Compound	Symmetry	Theory	Remark	Mean atomic volume [Å³ per atom]
CaYCuSi	F4̄3m	PET-OMat-S (machine-learned potential)	-	21.7
Ta₃OsRu₂Fe₃Zn₃	Imm2	hybrid DFT (HSE06)	doubtful	14.5
RbKI₂O₆	Pm	DFT (LDA)	-	16.4
CdHg2Zn2Te5	R3m	DFT (r2SCAN)	-	32.6